crystal & space group & functional & saturation magnetization [T] \\
\hline
monoclinic FeUCl$_6$ & C2/m & r2SCAN+U+rVV10 & 0.11 \\